otherwise clean 2×1 Si$_{0.5}$Ge$_{0.5}$(001), reaction H* + H* → H2(g) (recombinative desorption) at the two atoms of one dimer (Si-H and Si-H), surface cell area 2.46 nm² by r²SCAN+rVV10 (remark: this method missed its lab check on barriers; one random arrangement of the alloy) -> activation barrier 2.47 eV, reverse barrier (from the adsorbed products) 0.49 eV
otherwise H-covered Si(001)-2×1 at ε∥ = −3.0%, reaction Cl* + H* → HCl(g) (recombinative desorption) with one atom from each of two neighbouring top atoms that aren't dimerised (SiH-Cl and SiH-H), surface cell area 2.22 nm² by r²SCAN+rVV10 (remark: this method missed its lab check on barriers; a lower path may exist) -> activation barrier 2.03 eV, reverse barrier (from the adsorbed products) 1.31 eV
Ge(110) surface with all other surface sites capped by H, reaction NH3(g) → NH2* + H* (dissociative adsorption) at two bonded surface atoms (bare Ge and bare Ge), surface cell area 1.36 nm² by HSE06-D3(BJ)//r²SCAN+rVV10 with a CCSD(T) cluster correction (remark: r2SCAN+rVV10 missed its lab check on barriers) -> activation barrier (from the adsorbed state) 1.64 eV, transition-state energy (relative to the separated reactants) 0.45 eV, reverse barrier 1.69 eV
Cu$_2$O(100) with a bridging OH density of 5.6 nm⁻², as a model of the native oxide on Cu, reaction Mo(MeCp)(CO)2(NO) → C8H6MoNO3* + H* (by C-H scission; Mo(MeCp)(CO)2(NO) = dicarbonyl(methylcyclopentadienyl)(nitrosyl)molybdenum), 1.43 nm² surface unit cell by r²SCAN+rVV10 (remark: this method missed its lab check on barriers; a lower path may exist) -> activation barrier (from the adsorbed state) 1.60 eV, transition-state energy (relative to the separated reactants) 0.69 eV